formula & space group & case & theory & remark & result \\
\hline
(11$\bar{2}$0)-oriented TaSi$_2$C$_3$ surface & P3m1 & 5.6 Å thin film & r2SCAN & - & D(E) averaged from about 0.2 eV below to about 0.2 eV above E$_F$ 0.368 states/eV per atom \\
(1 1 0)-oriented HfTiMnRh surface & P4mm & 6.5 Å thin film & r2SCAN & doubtful & mean distance to the closest neighbouring atom 2.624 Å; extent of the slab's atomic coordinates along the surface normal 4.745 Å; smallest interatomic separation 2.542 Å \\
ordered W$_{0.75}$Mo$_{0.25}$ & P4/mmm & neutral oxygen at an interstitial site, 32-atom supercell, referenced to the pure elements & r2SCAN & - & defect formation enthalpy ΔH$_f$ 0.51 eV \\
In$_3$GaAl$_2$Te$_6$ & Cm & - & HSE06+D3 & - & mixing energy relative to Ga$_2$AlTe$_3$ and In$_2$AlTe$_3$ in the C2/m structure 8.806 meV/atom \\
Sr3MgAl8 & R3m & neutral Mg vacancy, 48-atom cell, from the pure elements & HSE06 & doubtful: it includes the strain energy of another functional's geometry & defect formation enthalpy ΔH$_f$ 0.63 eV \\
Pd$_7$Au$_6$Sn$_3$ & P4/mmm & neutral carbon at an interstitial site, 32-atom supercell & HSEsol & - & D(E) averaged from about 0.4 eV below to about 0.4 eV above E$_F$ 0.284 states/eV per atom \\
Ba6PtS5 & C2/m & P substituting for S (site 3 of 3), 1 in 15 & HSEsol & doubtful: differences from other cells or methods may come from unequal k-meshes, smearings or other settings & maximum atom-resolved spin moment 0.319 μB \\
Sc2RuSn & P4/mmm & (110) surface, 9.1 Å film & HSE06 & - & work function 3.95 eV \\
Hf$_2$Zr$_2$Ti$_3$N$_7$ & R3m & lead dopant on a titanium site (site 3 of 3), x_Pb = 16.7% & r2SCAN+SOC & - & D(E) averaged from about 0.4 eV below to about 0.4 eV above E$_F$ 0.309 states/eV per atom \\
delta-AuSn & - & - & GAM & - & D(E) averaged from about 0.4 eV below to about 0.4 eV above E$_F$ 0.394 states/eV per atom \\
YMoN$_3$ & P2$_1$/m & - & LDA & - & CBM effective mass 0.80 m_0 \\
Cs$_2$Rb$_2$HgBi$_2$ & R$\bar{3}$m & - & HSE06 & - & volume 56.1 Å³/atom \\
MgSc$_2$Se$_4$ (magnesium scandium selenide) & P$\bar{4}$2m & - & r2SCAN & - & volume 29.3 Å³/atom \\
Sn$_2$Se$_3$ (tin sesquiselenide) & Pnma & (0 1 0) slab, 6.0 Å thin film & HSE06 & doubtful: the cells may differ in a second way, such as a distortion that only some of them made, so their differences needn't come from the stated change & E$_{vac}$ − E$_{VBM}$ 6.21 eV \\
InGaSe3 & P21/m & sheet, 4 layers & LDA & - & E$_{vac}$ − E$_{VBM}$ 6.15 eV \\
(0 0 1)-oriented CaIrGa$_4$ surface & Pmma & 20.7 Å thin film & HSE06 & doubtful: it includes the strain energy of another functional's geometry & E$_{surf}$ 1.09 J/m2 \\